First-principles data

rev-vdW-DF2//r2SCAN+rVV10 gives the reaction Ge2H6(g) → Ge2H5* + H* (dissociative adsorption) at two neighbouring rebonded atoms at a step's foot (bare Si and bare Si) on otherwise H-covered Si(001)-2×1 with rebonded SB steps (4.73 nm² cell) (remark: r2SCAN+rVV10 missed its lab check on barriers; the saddle may be that of another motion) a surface reaction barrier from the adsorbed reactant, E_act of 0.04 eV, an ETS − E(separated reactants) of -0.60 eV, a reverse activation barrier Ea(rev) of 2.16 eV and an overall reaction barrier, maximum energy rise from any state to a subsequent state of 0.04 eV.

r2SCAN+rVV10 gives the etch step (*O)2SiF2 + H2(g) → (*O)SiHF2 + *OH (H2 breaking the Si-O back bond) on hydroxylated (0001) surface of α-quartz SiO2 with 9.7 geminal Si-OH groups per nm² (1.44 nm² supercell) (remark: this method missed its lab check on barriers; a higher saddle may lie on the way; a lower path may exist) an E(TS) − E(adsorbed reactants) of 2.49 eV, an energy of the transition state with respect to the infinitely separated reactants of 2.41 eV and a backward barrier of 1.40 eV.